tetragonal NiPt₂Co₃Pd₂ (I4̄m2), biaxial ε∥ = +1.5%, (100) plane; BEEF-vdW (remark: doubtful: the cells may differ in a second way, such as a distortion that only some of them made, so their differences needn't come from the stated change); N(E) within ~0.2 eV of EF 1.192 states/eV per atom